At the TPSS level, AlB4InN2Sb4 (Cm) (remark: doubtful: it includes the strain energy of another functional's geometry) shows a formation energy of 0.1 eV/atom.
At the SCAN+rVV10 level, GaSbTe3 (P21/m) (remark: doubtful: it includes the strain energy of another functional's geometry) shows a formation energy of -0.1 eV/atom.
According to PET-MAD-S 1.6 (machine-learned potential), AgRhAl4Cu4 intermetallic (P4/m) has a formation energy of -0.4 eV/atom.
At the r2SCAN+SOC level, S2SbSc4Te2 (C2/m) (remark: doubtful: it includes the strain energy of another functional's geometry) shows a formation energy of -1.7 eV/atom.
According to HSE06+D3(BJ), ZrNiBi intermetallic (Cmcm) (remark: doubtful: it includes the strain energy of another functional's geometry) has a formation energy of -0.4 eV/atom.
According to r2SCAN+D3(BJ), ZrTiSe2S2 (P2/m) has a formation energy of -1.6 eV/atom.
At the AM05 level, cadmium metagermanate ilmenite (R-3) shows a formation energy of -1.5 eV/atom.
According to PET-OMat-S (machine-learned potential), W3Cr2 intermetallic (P4/mmm) has a formation energy of 0.0 eV/atom.
According to AM05, HfTa3Mn8 (P3m1) (remark: doubtful: it includes the strain energy of another functional's geometry) has a formation energy of -0.2 eV/atom.
At the DFT (LDA) level, PtAu3 (R-3m) (remark: doubtful: it includes the strain energy of another functional's geometry) shows a formation energy of 0.0 eV/atom.
At the r2SCAN+rVV10 level, Nb2Pt2S6SeTe (Cm) (remark: doubtful: it includes the strain energy of another functional's geometry) shows a formation energy of -0.7 eV/atom.
At the DFT-PBEsol level, La2Pt4Al3Sn intermetallic (P-4m2) shows a formation energy of -1.0 eV/atom.
According to DFT-PBEsol, antifluorite Li2S (Fm-3m) has a formation energy of -1.4 eV/atom. In the lab, it shows a formation enthalpy of -441.4 kJ/mol, or -1.525 eV/atom (298.15 K).
According to DFT-PBEsol, the beryllium cadmium zinc sulfide BeCd2ZnS4 (R3m) has a formation energy of -0.7 eV/atom.
At the DFT-HSE06 level, Ni4Al intermetallic (I4/m) (remark: doubtful: it includes the strain energy of another functional's geometry) shows a formation energy of -0.2 eV/atom.
According to DFT-r2SCAN, Li4Bi4SeS3 (Cm) has a formation energy of -0.8 eV/atom.
According to MS2, SrLaBiZrO6 (R3) (remark: doubtful: it includes the strain energy of another functional's geometry) has a formation energy of -2.8 eV/atom.
At the MS-B86bl level, C3NTi3V (R3m) (remark: doubtful: it includes the strain energy of another functional's geometry) shows a formation energy of -1.0 eV/atom.
According to PET-MAD-S 1.6 (machine-learned potential), Ca2N2S (C2/c) has a formation energy of -1.3 eV/atom.
At the DFT-r2SCAN level, the scandium ruthenium germanide Sc6Ru5Ge (Immm) shows a formation energy of -0.7 eV/atom.
According to DFT (LDA), Sc8Pt6SnGe (Fmm2) (remark: doubtful: it includes the strain energy of another functional's geometry) has a formation energy of -1.1 eV/atom.
At the SevenNet-0 (machine-learned potential) level, the strontium scandium oxide Sr2Sc2O5 (C2/m) shows a formation energy of -3.2 eV/atom.
At the DFT-r2SCAN level, SrAu3Ga intermetallic (P4/nmm) shows a formation energy of -0.6 eV/atom.
According to PET-OMat-S (machine-learned potential), AsCu4La4P3 (Imm2) has a formation energy of -1.0 eV/atom.
At the DFT-PBEsol level, B7GaIn2N10 (P1) (remark: doubtful: it relaxed to a cell whose proportions differ from the given one's by over 8%) shows a formation energy of -0.7 eV/atom.
At the DFT-r2SCAN level, the lithium strontium tantalum oxide LiSr4Ta3O12 (Im-3m) shows a formation energy of -3.2 eV/atom.
At the DFT-PBEsol level, Ti3W4 (R-3m) shows a formation energy of 0.0 eV/atom.
At the DFT-r2SCAN level, Cu2GeHgS3Te (Cm) shows a formation energy of -0.3 eV/atom.
At the DFT-HSE06 level, the strontium bismuth vanadium oxide SrBiVO5 (P-1) shows a formation energy of -2.4 eV/atom.
According to DFT (LDA), Nb2AsP (Cm) (remark: doubtful: it includes the strain energy of another functional's geometry) has a formation energy of -0.9 eV/atom.
According to DFT-HSE06, the hafnium manganese arsenide Hf6MnAs2 (P-62m) (remark: doubtful: it includes the strain energy of another functional's geometry) has a formation energy of -0.5 eV/atom.
At the DFT-PBEsol level, LaYNi7 intermetallic (R3m) shows a formation energy of -0.3 eV/atom.